electron-attachment-induced cleavage of vapor-phase GaFCl into neutral GaCl and the atomic fluorine anion; ωB97M-V//ωB97X-D3(BJ) (remark: not checked against measurements); thermochemical threshold at 0 K -0.33 eV
the gas-phase dissociative ionization e⁻ + Si(NMe2)(OMe) → Si(OMe) + NMe2⁺ + 2 e⁻; CCSD(T)//ωB97X-D3(BJ) (remark: not checked against measurements; a ground state's spin is unsure; the ion is taken intact, though it has a lower isomer); thermochemical threshold at 0 K 12.95 eV